Computed values

Within r²SCAN+U, LiNiAl₂O₄ (space group C2/m) is found to have an enthalpy of formation of -2.62 eV atom⁻¹.
Within r²SCAN+rVV10, AgCu₂Se₂ (space group P2₁/m) is found to have a net magnetic moment μ of 0.00 μB/atom.
ordered Sn₀.₅Ge₀.₅As (space group I4̄2d) was studied in DFT-r2SCAN, where its density equals 5.53 g cm⁻³, its energy relative to competing phases equals 228 meV/atom, its atomization energy per atom equals 3.04 eV atom⁻¹ and its DOS at EF equals 0.21 per eV per atom.
Within DFT-r2SCAN, Li3Nb3Mo4B20 (space group Immm) is found to have a volume of 8.7 Å3/atom.
Within DFT-r2SCAN, Ti2W3C3 (space group C2/m) is found to have a net magnetic moment μ of 0.00 μB/atom.
Zr₃Ti₂Mn₃ (space group P6₃/mmc) was studied in DFT-r2SCAN, where its volume equals 18.1 Å3/atom.
Within DFT-r2SCAN, KLiO2 (space group P21/m) is found to have a volume of 13.4 Å3/atom.
Within r²SCAN+U, Mn₂FeRe₂F₁₅ (space group R3c) is found to have an enthalpy of formation of -2.59 eV atom⁻¹.
Within DFT-r2SCAN, K₄FeTe₃ (space group Cc) is found to have a theoretical band gap of 1.71 eV.
TbInSiO₅ (space group Imma) was studied in DFT-r2SCAN, where its enthalpy of formation equals -2.84 eV atom⁻¹.
Mg₃MnScN₄ (space group P2₁/m) was studied in DFT-HSE06, where its volume equals 11.6 Å3/atom.
Within r²SCAN+DMFT at 600 K, YTi₁₅O₂₄ (space group R3̄) (double counting: following, bands: r2scan, kelvin: 600) is found to have a magnetic-ion share of the DMFT DOS at the gap edge where that share is smaller (0 if gapless or if a wide band sets the gap) of 91 %.